Relaxed structures from a DFT study of acetylacetone (enol) adsorbed on hydroxylated monoclinic ZrO2(-111), with 2.3 terminal OH, 2.3 bridging OH and 2.3 H2O per nm²

They can include metastable forms and reference structures, such as a clean host or a free molecule. Learned potentials proposed many of the starting structures, and made any amorphous part.

A slab (C5H32O86Zr36), relaxed in r2SCAN+rVV10 with the first 54 atoms held:
159
Lattice="11.9703 0 0 -4.9808 11.1149 0 0 0 32" pbc="T T F"
H 5.86 0.413 5.001
H 0.212 4.119 5
H 6.529 7.819 5
H 2.756 1.686 5.136
H 9.077 5.382 5.142
H 3.428 9.094 5.138
O 3.111 2.58 5.241
H 2.304 3.185 5.204
O -2.541 6.278 5.242
H 8.622 6.88 5.203
O 3.781 9.988 5.242
H 2.974 10.592 5.203
O 6.649 0.411 5.551
O 0.999 4.117 5.552
O 7.317 7.815 5.551
H 7.423 2.475 5.791
H 1.771 6.178 5.792
H -3.879 9.885 5.791
O 7.936 3.178 6.227
O 2.284 6.881 6.227
O -3.366 10.587 6.227
O 10.723 0.509 6.805
O 5.073 4.215 6.805
O -0.578 7.92 6.805
O 4.259 0.51 6.94
O -1.391 4.214 6.941
O 4.928 7.92 6.941
Zr 9.599 2.321 7.351
Zr 3.822 2.596 7.441
Zr 3.949 6.026 7.35
Zr -1.828 6.301 7.441
Zr -1.702 9.731 7.35
Zr 4.492 10.006 7.441
O 8.315 0.715 7.514
O 2.665 4.42 7.515
O -2.986 8.125 7.513
Zr 6.312 0.16 7.612
O 1.773 2 7.566
Zr 0.662 3.865 7.612
O 8.094 5.705 7.568
Zr 6.982 7.569 7.612
O 2.442 9.41 7.565
Zr 0.514 0.441 7.912
Zr 6.833 4.146 7.912
Zr 1.183 7.851 7.912
O 5.869 2.146 8.228
O 0.219 5.851 8.228
O 6.539 9.556 8.228
O -0.573 2.288 8.497
O 5.747 5.994 8.497
O 0.096 9.698 8.497
O 8.567 3.174 8.825
O 2.917 6.88 8.825
O -2.733 10.584 8.825
O 3.768 2.892 9.497
O -1.878 6.593 9.494
O 4.439 10.291 9.489
O 6.67 0.199 9.876
O 1.025 3.903 9.882
O 7.341 7.606 9.884
O 0.221 0.333 10.045
O 0.889 7.738 10.047
O 6.539 4.043 10.05
Zr 5.513 2.046 10.402
Zr -0.129 5.746 10.399
Zr 6.188 9.448 10.396
O 4.247 0.457 10.662
Zr -0.257 2.344 10.657
O -1.399 4.162 10.662
Zr 6.059 6.053 10.697
O 4.921 7.865 10.679
Zr 0.411 9.75 10.651
O 9.733 1.738 10.825
Zr 8.587 3.562 10.841
O 4.082 5.436 10.835
O -1.568 9.141 10.83
Zr -2.713 10.962 10.842
Zr 2.944 7.252 10.85
Zr 8.47 0.156 11.059
Zr 2.82 3.85 11.085
Zr -2.831 7.554 11.074
O 1.786 1.853 11.448
O 8.108 5.566 11.448
O 2.458 9.259 11.437
O 7.306 2.008 11.604
O 1.664 5.702 11.62
O -3.995 9.404 11.613
O 4.572 3.011 11.993
O -1.075 6.703 11.985
O 5.25 10.431 11.97
O -0.258 2.682 12.69
O 6.049 6.362 12.735
O 0.405 10.086 12.678
O 8.906 3.599 12.996
O 3.277 7.307 13.037
O -2.4 11.003 12.995
O 8.111 0.056 13.192
O 2.451 3.732 13.242
O -3.176 7.45 13.228
Zr 1.498 1.74 13.586
Zr 7.81 5.447 13.59
Zr 2.159 9.161 13.562
Zr 7.662 2.011 13.848
O 5.66 1.443 13.923
Zr 2.036 5.718 13.873
O 0.92 7.591 13.945
Zr -3.636 9.421 13.857
O 0.249 0.177 13.963
Zr 4.517 3.288 14.045
O 6.579 3.864 14.019
O 0.027 5.165 13.974
Zr -1.131 6.993 14.024
O 6.317 8.872 13.952
Zr 5.176 10.724 14.001
Zr -1.277 3.577 14.156
Zr -0.613 10.977 14.15
Zr 5.035 7.311 14.268
O 9.709 1.679 14.561
O 4.073 5.322 14.551
O -1.591 9.083 14.563
O 3.909 9.171 14.641
O 3.252 1.665 14.684
O -2.373 5.385 14.681
O 6.85 6.449 15.248
O 0.393 2.717 15.28
O 1.068 10.138 15.264
H 7.338 7.201 15.636
H 1.586 10.886 15.635
H 0.908 3.426 15.701
O 7.315 1.523 15.895
O -3.994 9.102 15.922
O 1.704 5.526 15.953
H 5.97 2.402 16.245
H 11.238 0.457 16.326
O 5.166 3.006 16.271
H 0.39 6.465 16.291
O -0.431 7.046 16.257
H -0.1 7.955 16.294
H 6.66 10.065 16.271
O 5.869 10.688 16.256
H 8.121 1.537 16.42
H -3.188 9.1 16.449
H 2.512 5.481 16.472
O 4.753 7.345 16.527
H 5.513 3.837 16.631
H 2.332 8.61 16.795
H 5.782 6.039 16.964
H 3.659 9.601 17.323
C 4.011 7.533 17.527
C 3.093 8.702 17.575
O 5.851 5.346 17.681
H 2.61 8.802 18.545
C 4.943 5.55 18.618
C 4.065 6.606 18.605
H 4.776 3.543 19.235
H 3.389 6.723 19.439
C 4.972 4.52 19.685
H 5.97 4.475 20.126
H 4.234 4.721 20.456

A slab (C5H32O86Zr36), relaxed in r2SCAN+rVV10 with the first 54 atoms held:
159
Lattice="11.9703 0 0 -4.9808 11.1149 0 0 0 32" pbc="T T F"
H 5.86 0.413 5.001
H 0.212 4.119 5
H 6.529 7.819 5
H 2.756 1.686 5.136
H 9.077 5.382 5.142
H 3.428 9.094 5.138
O 3.111 2.58 5.241
H 2.304 3.185 5.204
O -2.541 6.278 5.242
H 8.622 6.88 5.203
O 3.781 9.988 5.242
H 2.974 10.592 5.203
O 6.649 0.411 5.551
O 0.999 4.117 5.552
O 7.317 7.815 5.551
H 7.423 2.475 5.791
H 1.771 6.178 5.792
H -3.879 9.885 5.791
O 7.936 3.178 6.227
O 2.284 6.881 6.227
O -3.366 10.587 6.227
O 10.723 0.509 6.805
O 5.073 4.215 6.805
O -0.578 7.92 6.805
O 4.259 0.51 6.94
O -1.391 4.214 6.941
O 4.928 7.92 6.941
Zr 9.599 2.321 7.351
Zr 3.822 2.596 7.441
Zr 3.949 6.026 7.35
Zr -1.828 6.301 7.441
Zr -1.702 9.731 7.35
Zr 4.492 10.006 7.441
O 8.315 0.715 7.514
O 2.665 4.42 7.515
O -2.986 8.125 7.513
Zr 6.312 0.16 7.612
O 1.773 2 7.566
Zr 0.662 3.865 7.612
O 8.094 5.705 7.568
Zr 6.982 7.569 7.612
O 2.442 9.41 7.565
Zr 0.514 0.441 7.912
Zr 6.833 4.146 7.912
Zr 1.183 7.851 7.912
O 5.869 2.146 8.228
O 0.219 5.851 8.228
O 6.539 9.556 8.228
O -0.573 2.288 8.497
O 5.747 5.994 8.497
O 0.096 9.698 8.497
O 8.567 3.174 8.825
O 2.917 6.88 8.825
O -2.733 10.584 8.825
O 3.768 2.892 9.497
O -1.878 6.593 9.494
O 4.439 10.291 9.489
O 6.671 0.199 9.876
O 1.025 3.903 9.882
O 7.341 7.606 9.884
O 0.221 0.333 10.045
O 0.889 7.738 10.047
O 6.539 4.043 10.05
Zr 5.513 2.046 10.402
Zr -0.129 5.746 10.399
Zr 6.188 9.448 10.396
O 4.248 0.457 10.662
Zr -0.257 2.344 10.657
O -1.399 4.162 10.662
Zr 6.059 6.053 10.697
O 4.921 7.865 10.679
Zr 0.411 9.75 10.651
O 9.733 1.738 10.825
Zr 8.587 3.562 10.841
O 4.082 5.436 10.835
O -1.568 9.141 10.83
Zr -2.713 10.962 10.842
Zr 2.944 7.252 10.85
Zr 8.47 0.156 11.059
Zr 2.82 3.85 11.085
Zr -2.831 7.554 11.074
O 1.786 1.853 11.448
O 8.108 5.566 11.448
O 2.458 9.26 11.437
O 7.306 2.007 11.604
O 1.664 5.702 11.62
O -3.995 9.404 11.613
O 4.572 3.011 11.993
O -1.075 6.702 11.985
O 5.25 10.431 11.97
O -0.258 2.683 12.69
O 6.05 6.362 12.735
O 0.406 10.086 12.678
O 8.906 3.599 12.996
O 3.277 7.307 13.036
O -2.4 11.003 12.995
O 8.111 0.056 13.192
O 2.451 3.732 13.242
O -3.176 7.45 13.228
Zr 1.499 1.74 13.585
Zr 7.81 5.447 13.59
Zr 2.159 9.161 13.563
Zr 7.662 2.011 13.849
O 5.66 1.443 13.923
Zr 2.037 5.718 13.873
O 0.92 7.591 13.944
Zr -3.636 9.421 13.857
O 0.249 0.177 13.963
Zr 4.518 3.288 14.045
O 6.58 3.864 14.019
O 0.028 5.165 13.974
Zr -1.131 6.993 14.024
O 6.317 8.873 13.951
Zr 5.177 10.724 14.001
Zr -1.277 3.577 14.157
Zr -0.612 10.977 14.151
Zr 5.035 7.311 14.267
O 4.074 5.321 14.55
O 9.709 1.679 14.561
O -1.591 9.083 14.563
O 3.91 9.171 14.641
O 3.252 1.665 14.684
O -2.372 5.385 14.681
O 6.851 6.449 15.247
O 0.393 2.717 15.28
O 1.068 10.138 15.265
H 7.339 7.201 15.636
H 1.586 10.886 15.635
H 0.909 3.425 15.701
O 7.316 1.523 15.895
O -3.994 9.103 15.922
O 1.706 5.528 15.953
H 5.97 2.402 16.246
H 11.238 0.458 16.325
O 5.166 3.005 16.271
H 0.391 6.466 16.291
O -0.431 7.047 16.257
H -0.099 7.956 16.293
H 6.661 10.066 16.271
O 5.87 10.688 16.255
H 8.122 1.538 16.42
H -3.189 9.101 16.449
H 2.514 5.483 16.472
O 4.752 7.342 16.525
H 5.511 3.836 16.633
H 2.333 8.606 16.8
H 5.784 6.037 16.962
H 3.662 9.601 17.317
C 4.016 7.534 17.53
C 3.097 8.703 17.576
O 5.856 5.346 17.682
H 2.619 8.806 18.548
C 4.957 5.558 18.625
C 4.079 6.614 18.613
H 4.798 3.555 19.258
H 3.41 6.736 19.452
C 4.995 4.536 19.699
H 5.996 4.495 20.133
H 4.263 4.74 20.475

A slab (C5H32O86Zr36), relaxed in r2SCAN+rVV10 with the first 54 atoms held:
159
Lattice="11.9703 0 0 -4.9808 11.1149 0 0 0 32" pbc="T T F"
H 5.86 0.413 5.001
H 0.212 4.119 5
H 6.529 7.819 5
H 2.756 1.686 5.136
H 9.077 5.382 5.142
H 3.428 9.094 5.138
O 3.111 2.58 5.241
H 2.304 3.185 5.204
O -2.541 6.278 5.242
H 8.622 6.88 5.203
O 3.781 9.988 5.242
H 2.974 10.592 5.203
O 6.649 0.411 5.551
O 0.999 4.117 5.552
O 7.317 7.815 5.551
H 7.423 2.475 5.791
H 1.771 6.178 5.792
H -3.879 9.885 5.791
O 7.936 3.178 6.227
O 2.284 6.881 6.227
O -3.366 10.587 6.227
O 10.723 0.509 6.805
O 5.073 4.215 6.805
O -0.578 7.92 6.805
O 4.259 0.51 6.94
O -1.391 4.214 6.941
O 4.928 7.92 6.941
Zr 9.599 2.321 7.351
Zr 3.822 2.596 7.441
Zr 3.949 6.026 7.35
Zr -1.828 6.301 7.441
Zr -1.702 9.731 7.35
Zr 4.492 10.006 7.441
O 8.315 0.715 7.514
O 2.665 4.42 7.515
O -2.986 8.125 7.513
Zr 6.312 0.16 7.612
O 1.773 2 7.566
Zr 0.662 3.865 7.612
O 8.094 5.705 7.568
Zr 6.982 7.569 7.612
O 2.442 9.41 7.565
Zr 0.514 0.441 7.912
Zr 6.833 4.146 7.912
Zr 1.183 7.851 7.912
O 5.869 2.146 8.228
O 0.219 5.851 8.228
O 6.539 9.556 8.228
O -0.573 2.288 8.497
O 5.747 5.994 8.497
O 0.096 9.698 8.497
O 8.567 3.174 8.825
O 2.917 6.88 8.825
O -2.733 10.584 8.825
O 3.769 2.894 9.492
O -1.876 6.597 9.492
O 4.44 10.295 9.491
O 6.672 0.198 9.874
O 1.025 3.904 9.88
O 7.341 7.609 9.885
O 0.22 0.331 10.046
O 0.89 7.741 10.047
O 6.538 4.043 10.051
Zr 5.517 2.044 10.395
Zr -0.13 5.747 10.399
Zr 6.188 9.449 10.396
O 4.247 0.456 10.653
Zr -0.258 2.344 10.657
O -1.399 4.161 10.657
Zr 6.059 6.055 10.7
O 4.92 7.866 10.669
Zr 0.411 9.751 10.652
O 9.736 1.735 10.829
Zr 8.586 3.559 10.841
O 4.084 5.438 10.845
O -1.567 9.142 10.837
Zr -2.712 10.963 10.842
Zr 2.947 7.257 10.851
Zr 8.469 0.156 11.063
Zr 2.818 3.851 11.076
Zr -2.831 7.555 11.072
O 1.786 1.853 11.443
O 8.111 5.566 11.44
O 2.457 9.264 11.438
O 7.307 2.004 11.6
O 1.667 5.707 11.615
O -3.996 9.406 11.617
O 4.564 2.997 11.98
O -1.082 6.693 11.984
O 5.245 10.422 11.977
O -0.252 2.686 12.691
O 6.057 6.38 12.737
O 0.413 10.105 12.679
O 8.918 3.598 12.995
O 3.29 7.333 13.049
O -2.397 11.014 12.997
O 8.113 0.058 13.201
O 2.447 3.729 13.23
O -3.177 7.451 13.226
Zr 1.504 1.743 13.582
Zr 7.82 5.45 13.576
Zr 2.157 9.166 13.563
O 0.25 0.177 13.949
O 5.664 1.45 13.943
Zr 7.667 2.018 13.859
Zr 2.038 5.724 13.859
O 0.912 7.595 13.893
Zr -3.642 9.418 13.856
Zr 4.513 3.286 14.019
O 6.576 3.873 13.957
O 0.033 5.165 13.981
Zr -1.13 7 14.024
O 6.306 8.87 13.983
Zr 5.185 10.731 14.006
Zr -1.27 3.58 14.159
Zr -0.612 10.984 14.154
Zr 5.04 7.277 14.303
O 4.08 5.315 14.506
O -1.596 9.086 14.55
O 9.718 1.675 14.561
O 3.257 1.676 14.697
O -2.369 5.387 14.683
O 3.891 9.194 14.701
O 6.854 6.421 15.247
O 0.397 2.708 15.281
O 1.045 10.113 15.264
H 7.343 7.165 15.648
H 0.921 3.401 15.714
H 1.57 10.799 15.717
O 7.321 1.696 15.92
O 1.731 5.57 15.933
O -3.977 9.095 15.927
O 5.24 3.269 16.247
O -0.392 7.085 16.233
H 11.277 0.482 16.31
H 6.028 2.638 16.267
H 5.646 4.146 16.268
H 0.427 6.497 16.266
H -0.045 7.989 16.263
H 6.708 10.089 16.267
O 5.915 10.709 16.253
H 8.126 1.651 16.444
H 2.552 5.626 16.432
H -3.163 9.098 16.44
H 3.634 9.252 16.414
O 4.547 7.423 16.498
O 3.259 9.754 17.197
H 6.457 5.951 17.5
C 4.842 7.306 17.717
H 4.967 5.228 18.096
C 5.613 6.108 18.175
C 3.66 9.378 18.377
C 4.416 8.262 18.668
H 5.953 6.2 19.204
H 8.659 0.165 19.297
C 3.202 10.307 19.446
H 2.126 10.465 19.356
H 4.675 8.099 19.704
H 3.441 9.937 20.439

A slab (C5H32O86Zr36), relaxed in r2SCAN+rVV10 with the first 54 atoms held:
159
Lattice="11.9703 0 0 -4.9808 11.1149 0 0 0 32" pbc="T T F"
H 5.86 0.413 5.001
H 0.212 4.119 5
H 6.529 7.819 5
H 2.756 1.686 5.136
H 9.077 5.382 5.142
H 3.428 9.094 5.138
O 3.111 2.58 5.241
H 2.304 3.185 5.204
O -2.541 6.278 5.242
H 8.622 6.88 5.203
O 3.781 9.988 5.242
H 2.974 10.592 5.203
O 6.649 0.411 5.551
O 0.999 4.117 5.552
O 7.317 7.815 5.551
H 7.423 2.475 5.791
H 1.771 6.178 5.792
H -3.879 9.885 5.791
O 7.936 3.178 6.227
O 2.284 6.881 6.227
O -3.366 10.587 6.227
O 10.723 0.509 6.805
O 5.073 4.215 6.805
O -0.578 7.92 6.805
O 4.259 0.51 6.94
O -1.391 4.214 6.941
O 4.928 7.92 6.941
Zr 9.599 2.321 7.351
Zr 3.822 2.596 7.441
Zr 3.949 6.026 7.35
Zr -1.828 6.301 7.441
Zr -1.702 9.731 7.35
Zr 4.492 10.006 7.441
O 8.315 0.715 7.514
O 2.665 4.42 7.515
O -2.986 8.125 7.513
Zr 6.312 0.16 7.612
O 1.773 2 7.566
Zr 0.662 3.865 7.612
O 8.094 5.705 7.568
Zr 6.982 7.569 7.612
O 2.442 9.41 7.565
Zr 0.514 0.441 7.912
Zr 6.833 4.146 7.912
Zr 1.183 7.851 7.912
O 5.869 2.146 8.228
O 0.219 5.851 8.228
O 6.539 9.556 8.228
O -0.573 2.288 8.497
O 5.747 5.994 8.497
O 0.096 9.698 8.497
O 8.567 3.174 8.825
O 2.917 6.88 8.825
O -2.733 10.584 8.825
O 3.769 2.893 9.494
O -1.881 6.598 9.492
O 4.438 10.284 9.485
O 6.675 0.185 9.875
O 1.028 3.909 9.882
O 7.333 7.602 9.884
O 0.223 0.337 10.045
O 0.893 7.737 10.048
O 6.539 4.05 10.051
Zr 5.519 2.037 10.389
Zr -0.134 5.751 10.4
Zr 6.191 9.447 10.392
Zr -0.258 2.349 10.65
O -1.405 4.169 10.642
O 4.254 0.45 10.657
Zr 6.056 6.058 10.72
O 4.92 7.862 10.7
Zr 0.413 9.741 10.654
O 9.737 1.742 10.834
Zr 8.581 3.573 10.836
O 4.082 5.432 10.842
O -1.566 9.14 10.821
Zr -2.71 10.96 10.84
Zr 2.948 7.242 10.861
Zr 8.474 0.156 11.05
Zr 2.822 3.851 11.083
Zr -2.836 7.56 11.072
O 1.798 1.86 11.444
O 8.092 5.578 11.459
O 2.47 9.238 11.457
O 7.31 2.011 11.585
O 1.66 5.707 11.63
O -3.995 9.401 11.599
O 4.577 2.986 11.976
O -1.085 6.711 11.981
O 5.248 10.421 11.956
O -0.236 2.739 12.667
O 0.409 10.06 12.681
O 6.018 6.353 12.781
O 8.902 3.616 12.982
O -2.38 10.98 12.98
O 3.296 7.259 13.115
O 8.114 0.069 13.168
O -3.184 7.466 13.232
O 2.514 3.765 13.251
Zr 1.497 1.752 13.561
Zr 7.782 5.452 13.597
Zr 2.171 9.157 13.578
O 0.246 0.209 13.822
Zr 7.679 2.013 13.834
O 5.673 1.404 13.887
O 0.008 5.181 13.924
Zr 1.974 5.722 13.897
Zr -3.619 9.439 13.861
Zr 4.557 3.17 14.022
O 6.574 3.831 13.991
Zr -1.153 7.006 14.024
O 0.912 7.591 13.953
O 6.341 8.921 14.007
Zr 5.188 10.778 13.977
Zr -1.289 3.595 14.134
Zr -0.608 10.937 14.159
Zr 5.066 7.41 14.355
O 9.726 1.708 14.511
O 3.247 1.62 14.646
O -1.574 9.066 14.563
O 3.932 9.242 14.619
O 4.098 5.258 14.728
O -2.386 5.391 14.68
O 6.826 6.439 15.234
O 0.38 2.714 15.255
O 1.097 10.143 15.258
H 1.607 10.902 15.621
H 0.889 3.414 15.701
H 4.173 5.269 15.713
O 7.381 1.513 15.869
O 1.626 5.416 15.934
H 7.29 6.918 15.929
O -3.902 9.472 15.933
H 11.275 0.739 16.179
O 5.127 2.826 16.205
O -0.461 6.977 16.245
H 6.798 10.365 16.23
O 5.964 10.942 16.175
H 6.031 2.436 16.316
H 0.337 6.358 16.279
H 8.199 1.478 16.373
O 4.459 7.306 16.407
H -0.09 7.862 16.363
H -3.11 9.464 16.476
H 2.359 5.352 16.562
H 4.886 3.474 16.904
H 2.868 9.426 17.021
O 4.05 4.794 17.445
H 4.536 9.767 17.414
C 3.982 7.703 17.526
C 3.68 9.157 17.703
C 3.905 5.431 18.525
C 3.748 6.828 18.588
H 3.38 9.382 18.724
H 3.466 7.263 19.537
H 3.102 3.857 19.718
C 3.871 4.627 19.797
H 4.827 4.111 19.908
H 3.692 5.238 20.679

A slab (H24O84Zr36), relaxed in r2SCAN+rVV10 with the first 54 atoms held:
144
Lattice="11.9703 0 0 -4.9808 11.1149 0 0 0 28" pbc="T T F"
H 5.86 0.413 5.001
H 0.212 4.119 5
H 6.529 7.819 5
H 2.756 1.686 5.136
H 9.077 5.382 5.142
H 3.428 9.094 5.138
O 3.111 2.58 5.241
H 2.304 3.185 5.204
O -2.541 6.278 5.242
H 8.622 6.88 5.203
O 3.781 9.988 5.242
H 2.974 10.592 5.203
O 6.649 0.411 5.551
O 0.999 4.117 5.552
O 7.317 7.815 5.551
H 7.423 2.475 5.791
H 1.771 6.178 5.792
H -3.879 9.885 5.791
O 7.936 3.178 6.227
O 2.284 6.881 6.227
O -3.366 10.587 6.227
O 10.723 0.509 6.805
O 5.073 4.215 6.805
O -0.578 7.92 6.805
O 4.259 0.51 6.94
O -1.391 4.214 6.941
O 4.928 7.92 6.941
Zr 3.949 6.026 7.35
Zr -1.702 9.731 7.35
Zr 9.599 2.321 7.351
Zr 3.822 2.596 7.441
Zr -1.828 6.301 7.441
Zr 4.492 10.006 7.441
O 8.315 0.715 7.514
O 2.665 4.42 7.515
O -2.986 8.125 7.513
Zr 6.312 0.16 7.612
O 1.773 2 7.566
Zr 0.662 3.865 7.612
O 8.094 5.705 7.568
Zr 6.982 7.569 7.612
O 2.442 9.41 7.565
Zr 0.514 0.441 7.912
Zr 6.833 4.146 7.912
Zr 1.183 7.851 7.912
O 5.869 2.146 8.228
O 0.219 5.851 8.228
O 6.539 9.556 8.228
O -0.573 2.288 8.497
O 5.747 5.994 8.497
O 0.096 9.698 8.497
O 8.567 3.174 8.825
O 2.917 6.88 8.825
O -2.733 10.584 8.825
O 3.772 2.894 9.493
O -1.892 6.601 9.491
O 4.441 10.284 9.495
O 6.679 0.189 9.876
O 1.021 3.897 9.883
O 7.339 7.606 9.889
O 6.542 4.041 10.046
O 0.894 7.748 10.047
O 0.227 0.336 10.051
Zr 5.521 2.036 10.388
Zr -0.157 5.761 10.421
Zr 6.196 9.448 10.401
O 4.253 0.459 10.649
Zr -0.257 2.349 10.658
O -1.409 4.155 10.656
Zr 6.066 6.051 10.665
O 4.925 7.867 10.707
Zr 0.416 9.746 10.659
O 9.731 1.733 10.828
Zr 8.586 3.556 10.842
O 4.085 5.436 10.822
O -1.562 9.153 10.84
Zr -2.707 10.971 10.839
Zr 2.939 7.249 10.852
Zr 8.475 0.145 11.069
Zr 2.816 3.86 11.074
Zr -2.803 7.547 11.105
O 1.794 1.874 11.453
O 8.088 5.564 11.471
O 2.468 9.249 11.467
O 7.306 1.994 11.607
O 1.655 5.703 11.595
O -3.981 9.405 11.619
O 4.581 2.999 11.976
O -1.105 6.699 11.982
O 5.252 10.435 11.978
O -0.251 2.688 12.694
O 6.004 6.326 12.725
O 0.425 10.11 12.682
O 8.904 3.587 12.989
O -2.392 11.041 12.983
O 3.271 7.257 13.054
O 8.123 0.046 13.222
O 2.524 3.783 13.261
O -3.204 7.444 13.284
Zr 1.5 1.76 13.582
Zr 7.814 5.446 13.603
Zr 2.158 9.152 13.599
Zr -3.613 9.452 13.845
O 0.257 0.2 13.947
O 5.669 1.454 13.916
Zr 7.684 2.012 13.853
O -0.022 5.164 13.915
Zr 1.919 5.749 13.871
O 0.876 7.614 13.908
O 6.332 8.902 13.896
Zr 4.555 3.202 14.009
O 6.574 3.868 13.991
Zr 5.18 10.743 14.018
Zr -1.288 3.577 14.169
Zr -1.169 7.012 14.189
Zr 5.098 7.373 14.157
Zr -0.61 10.959 14.159
O -1.606 9.144 14.533
O 9.717 1.676 14.56
O 3.275 1.665 14.689
O 9.544 5.322 14.707
O 3.944 9.13 14.676
O 4.111 5.362 14.774
O 1.09 10.159 15.246
O 0.41 2.733 15.268
O 6.723 6.489 15.271
H 0.938 3.402 15.734
H 3.726 5.331 15.669
H 7.255 7.193 15.69
H 1.601 10.884 15.66
O 7.309 1.617 15.898
O 1.846 5.574 15.889
O -4.005 9.107 15.892
O -0.701 6.959 16.166
O 5.888 10.688 16.227
H 6.004 2.538 16.278
O 5.233 3.187 16.258
H 1.011 5.906 16.27
H 6.683 10.069 16.259
H 11.239 0.456 16.363
H 5.661 4.042 16.398
H 8.085 1.602 16.467
H -0.283 7.764 16.488
H -3.226 9.057 16.456
